DFT results

According to DD-PBE0 on HSE06 geometries, B on Ga's site next to a vacancy of As in zinc-blende GaAs (F-43m) (charge 0, spin 1/2, about Cs symmetry, nucleus: Ga with 4 As at 2.45 to 2.47 Å, 3.63 Å from the atom with the most spin, mean of 3 alike) (remark: this charge is never the stable one) has a net spin within the atom's Voronoi cell of 0.039 electrons.
At the DD-PBE0 on HSE06 geometries level, a Be atom occupying a Si lattice site complexed with a vanadium atom occupying a Si lattice site in 4H-silicon carbide (4H polytype, charge 0, spin 1/2, on the hexagonal site of Si and the quasi-cubic site of Si, about C1 symmetry, nucleus: Si with 4 C at 1.86 to 1.90 Å, 1.86 Å from the atom with the most spin, the highest in isotropic coupling's size of 3 such) shows a net spin within the atom's Voronoi cell of 0.008 electrons.